First-principles data

Formula, System, Theory, Remark, Result
amorphous As43Te32Se25, -, DFT (r2SCAN), a learned potential made the glass, static k value 17.732
"Nb–Ga–Ti–O glass (23.5 at.% Nb, 4.5 at.% Ga, 2.1 at.% Ti and 69.8 at.% O)", -, r²SCAN+rVV10, a learned potential made the glass; the cells have voids, electronic contribution to the dielectric constant 4.49; ε_static 22.8
amorphous MgAl2O4, holes trapped by the film itself, hybrid DFT (HSE06), this method missed its lab check; a learned potential made the glass; only 2 of 6 sites gave a value, "1σ site-to-site variation in the vertical trap level above EV, charge state change +2 to +1 0.01 eV"
"Y–Zr–O glass (24.3 at.% Y, 13.1 at.% Zr and 62.6 at.% O)", -, DFT (r2SCAN), a learned potential made the glass, static k value 21.101
"Zr–Si–O–N glass (18.8 at.% Zr, 18 at.% Si, 42.3 at.% O and 20.9 at.% N)", -, r²SCAN+rVV10, a learned potential made the glass; this method failed its lab check; its conductivities tend to be low, κ at 300 K in the Allen-Feldman model 0.877 W m⁻¹ K⁻¹; thermal diffusivity at 300 K 0.397 mm²/s
amorphous Ta67Hf33 oxide, -, r²SCAN+rVV10, a learned potential made the glass, average Born dynamical charge of hafnium 5.19 e; average Born dynamical charge of oxygen -2.47 e; average Born dynamical charge of tantalum 6.03 e
GeSe glass (atomic ratio Ge:Se = 46:54), -, r²SCAN+rVV10, a learned potential made the glass, average Born dynamical charge of germanium 2.20 e; average Born dynamical charge of selenium -1.87 e
"B–Al–Ca–O glass (22.5 at.% B, 10.8 at.% Al, 8.3 at.% Ca and 58.3 at.% O)", -, r²SCAN with HSE06's shift, a learned potential made the glass, calculated Eg (Tauc) 6.869 eV; RI at 633 nm 1.584
"Si–Al–Sr–O glass (21.1 at.% Si, 12 at.% Al, 3.3 at.% Sr and 63.6 at.% O)", -, r²SCAN+rVV10, a learned potential made the glass, electronic contribution to the dielectric constant 2.41; ε_static 5.90
"Si–O–Li glass (22.3 at.% Si, 55.6 at.% O and 22.1 at.% Li)", -, r²SCAN+rVV10, a learned potential made the glass; this method failed its lab check; its conductivities tend to be low, harmonic (Allen-Feldman) thermal conductivity at 600 K 1.28 W m⁻¹ K⁻¹
"Al–Y–Si–P–O glass (27.5 at.% Al, 7 at.% Y, 2.3 at.% Si, 1.9 at.% P and 61.2 at.% O)", -, r²SCAN with HSE06's shift, a learned potential made the glass, calculated Eg (Tauc) 6.162 eV; RI at 633 nm 1.719
"Sn–Ga–Zn–O glass (26.1 at.% Sn, 6.4 at.% Ga, 2.8 at.% Zn and 64.7 at.% O)", -, DFT (r2SCAN), a learned potential made the glass, static k value 14.622